Within r2SCAN+rVV10, monoclinic MgAg₂SiSe₄ (Pc, no. 7) is found to have an energy of formation of -0.6 eV/atom.

Within the study of a defect (r2SCAN+rVV10, against HSE06's band edges), an interstitial H atom (Hᵢ) in cotunnite-type PbBr₂ (Pnma, no. 62) is found to have a defect's formation energy in mid-gap, under the growth that favours it of 1.59 eV.

tetragonal Ga₂MgPbN₄ (I-42m, no. 121) was studied in r2SCAN, where its volume equals 13 Å³/atom.

Within r2SCAN, rhombohedral PdNi₈Mg₂Pr (R-3m, no. 166) is found to have a bulk modulus of 140 GPa.

rhombohedral Ti₄C₃Bi (R-3m, no. 166) was studied in r2SCAN (remark: the magnetic order is undecided), where its net moment equals 0.1 μB/atom.

Within r2SCAN, ScAgIn (P-62m) is found to have an energy of formation of -0.3 eV/atom.

Within r2SCAN, the (33-2) surface of MgHg12Cd11O24 (C2/m) is found to have an ionization energy of 5.3 eV.

hexagonal PbAgEr (P-62m, no. 189) was studied in r2SCAN, where its energy of formation equals -0.5 eV/atom.

Within r2SCAN, the (101) face of tetragonal Al₈Cu₄Tb (I4/mmm, no. 139) is found to have a surface energy of 1.2 J/m2.

Within r2SCAN, Ag8RuV7F48 (R-3) is found to have a volume of 14 Å³/atom.

The neutral Se vacancy (VSe) in orthorhombic SiSe (Pmna, no. 53) was studied in r2SCAN, where its change of the net moment by a vacancy equals 0.00 μB.

Within an optimally tuned hybrid (PBE-based, with a spin-orbit correction), monoclinic In₂MgCu₂S₅ (Cm, no. 8) is found to have a calculated excess of the least direct gap over the band gap, by the optimally tuned hybrid of 0.00 eV.